Simulation summary

| crystal | symmetry | functional | net magnetic moment [μB per atom] |
|---|---|---|---|
| Au8 In7 Pb1 Se16 | No. 1 | HSEsol | 0.00 |